compound & space group & case & method & remark & result \\
\hline
La$_{2}$NTe & #129 & (001)-oriented surface, t$_{film}$ = 9.3 Å & HSE06 hybrid DFT & - & theoretical VBM–CBM gap 0.00 eV \\
orthorhombic lanthanum yttrium oxide & - & (100)-oriented surface, t$_{film}$ = 6.0 Å & HISS & doubtful: it includes the strain energy of another functional's geometry & surface formation energy 1.15 J/m² \\